{"compound": "cubic Rh", "space_group": "Fm-3m, cubic", "system": "step edge parallel to [001] between (110) terraces, vicinal model: unreconstructed (430), single-height steps, terrace width = 9.3 Å", "method": "RPBE on rescaled PBEsol geometries", "remark": "the same calculation in r2SCAN+rVV10 missed its lab check; not converged with the slab's thickness or the k-mesh", "E_step per period along the step [meV]": 236, "step energy per unit length [meV/Å]": 61.4}
{"compound": "TiN", "space_group": "Fm-3m", "system": "A step (close-packed, with a square microfacet) on the Ti-ended (111) surface, unreconstructed, one layer high, from the vicinal (112) surface with terraces 6.9 Å wide, lowest-energy edge termination in PBEsol at midway chemical potentials, whose least coordinated atom is N with 3 neighbours, with 1.3 more N atoms per period than the crystal and its terraces would have", "method": "r²SCAN+rVV10 on rescaled PBEsol geometries", "remark": "this method missed its lab check; a single point with large forces left, so relaxing it would change the energy; run without spin, though a magnetic state lies lower; the unreconstructed terrace may be unstable against steps", "step energy per repeat unit at the midpoint of the pure-element chemical potential limits [meV]": -1041, "step energy per unit length at chemical potentials midway between the pure-element limits [meV/Å]": -347.7, "E_step per period (Ti-rich, μ_Ti = μ of pure Ti) [meV]": 1686, "E_step per period (N-rich, μ_N = μ of pure N) [meV]": -3768}